Calculated properties

We ran r2SCAN meta-GGA on a pair of Fe_Pd and Pd_Fe antisite defects in L10 iron palladium (space group No. 123) (charge: 0) and found that its close anti-site pair energy is 0.44 eV.
When the (001) face of Y2CuS2O14Te2 (space group No. 2) (top layer Y, then O, from the bulk band edges) is calculated with HSE06 hybrid DFT, the ionization potential (IP) is 8.17 eV.
When P on Si's site next to S on C's site in 4H-SiC (space group P63mc) is calculated with HSE06 hybrid DFT (remark: shallow levels aren't counted), the most positive stable net charge is 3 e and the min. stable charge state is 1 e.
We ran r2SCAN+rVV10 with HSE06 band edges on antisite Se on the Te sublattice (SeTe) in Ga3Cu3Te4Se2 (space group No. 5) (Wyckoff 4c, x = 0.08, y = 0.75, z = 0.09, in the chemical potential limit that most favors the defect) and found that its formation energy ΔE_f with the Fermi level at the center of the bandgap is -0.01 eV.
When the (001) face of GaNiAg2F7 (space group No. 74) (top layer 4 F, then Ag2Ga2, from the bulk band edges) is calculated with HSE06 hybrid DFT, the E_vac − E_CBM is 3.79 eV.
When a La atom occupying a Sr lattice site (LaSr) in beta-strontium imide is calculated with HSE06 hybrid DFT, the (+1/0) defect level above the top of the valence band is 3.17 eV and the (+1/0) defect level below the bottom of the conduction band is 0.00 eV.
We ran r2SCAN with HSE06 band edges on a N atom occupying a S lattice site (NS) in BeAg2GeS4 (space group No. 82) and found that its unpaired electron number in the q = 0 state is 1 and its unpaired electron number in the q = -1 state is 0.00.
We ran r2SCAN meta-GGA on the (101) surface of alpha-YSF (space group P4/nmm) (ending in S over F) and found that its outward shift δz of outer S atoms with respect to mid-slab is 0.01 angstrom.
We ran r2SCAN with HSE06 band edges on a F vacancy (VF) in UNa2F8 (space group No. 139) (defect formation energy minimized over growth conditions) and found that its E_form at the VBM (q = +1) is -2.68 eV and its E_form at the VBM (q = 0) is 0.52 eV.
We ran HSE06 hybrid DFT on the (111) face of PbZrF6 (lead hexafluorozirconate) (space group No. 67) (top layer half a layer of F, then F, half a layer of F and Pb, from the bulk band edges) and found that its E_vac − E_CBM is 2.98 eV.
We ran r2SCAN meta-GGA on the (001) surface of Cu2BeGeSe4 (space group I-42m) (ending in half a plane of Cu over 2 Se) and found that its E_surf is 0.48 J/m².
When a Li–Al defect pair (LiZn–AlGa) in InGaZnO4 (indium gallium zinc oxide) (space group No. 10) (ordered alloy) is calculated with HSE06 hybrid DFT, the association energy (isolated defects minus complex) for Al_Ga× + Li_Zn• -> (Al_Ga-Li_Zn)• is -0.04 eV, the association energy (isolated defects minus complex) for Al_Ga× + Li_Zn× -> (Al_Ga-Li_Zn)× is -0.08 eV and the association energy (isolated defects minus complex) for Al_Ga× + Li_Zn′ -> (Al_Ga-Li_Zn)′ is 0.03 eV.